Calculated properties

crystal & space group & system & theory & remark & magnetic moment per atom [μ_B/atom] \\
\hline
MnIr$_{2}$Al$_{3}$(110) surface & P4/mmm & 8.3 Å film & r²SCAN & - & 0.63 \\
CoPt$_{3}$Ni$_{2}$ & Cmmm & - & GAM & - & 0.80 \\
HfZr$_{2}$Co$_{3}$(10-10) surface & P-3m1 & 7.7 Å film & PBEsol & doubtful & 0.00 \\
Co$_{2}$B(100) surface & I4/mcm & 4.9 Å film & PBEsol & - & 0.68 \\